Simulation summary

crystal; case; method; remark; electron-impact ionization rate coefficient (Maxwellian electrons, kT = 2 eV) [m³/s]; electron-impact ionization rate coefficient (Maxwellian electrons, kT = 3 eV) [m³/s]; electron-impact ionization rate coefficient (Maxwellian electrons, kT = 5 eV) [m³/s]; electron-impact ionization rate coefficient (Maxwellian electrons, kT = 10 eV) [m³/s]
gaseous CHBrI; name: bromoiodomethyl radical; binary-encounter-Bethe (BEB) theory on Hartree-Fock orbitals with an ωB97M-V threshold; not checked against measurements; 5.6e-16; 3.8e-15; 2.1e-14; 9.5e-14